DFT results

We ran DFT-PBEsol on Fe2 O6 Sb1 Sc1 (R3, no. 146) (remark: not the ground state) and found that its softest optical mode frequency at q = 0 (negative if unstable) is 126.2 cm^-1.